First-principles data

With LAK with a full core hole on r²SCAN geometries, we obtain for an O atom (neighbours Ga at 1.84 Å (which has 4 O), In at 2.10 Å (4 O), In at 2.15 Å (6 O); 2.65 Å from the defect) at an O vacancy (charge 0; the missing O was bonded to 1 In, 1 Ga and 2 Zn; nearest metals Zn at 2.1 Å, Ga at 2.2 Å, In at 2.3 Å, Zn at 2.4 Å and Zn at 3.0 Å) in a-InGaZnO$_4$ at a low density of 4.75 g/cm³ (broadening of 1 eV, energy axis shifted so the ZnO peak matches experiment) (remark: such values missed their lab check; a learned potential made the glass) a photon energy at which the O K-edge absorption cross section first reaches 0.25 Mb of 531.92 eV, an intensity-weighted mean energy of the O K-edge absorption (528–548 eV) of 538.45 eV, an energy of the 1st of 3 peaks in the oxygen K-edge X-ray absorption spectrum of 533.0 eV, a position of the 2nd of 3 oxygen K-edge absorption peaks of 536.3 eV and an energy of the 3rd of 3 absorption maxima at the oxygen K edge of 540.9 eV.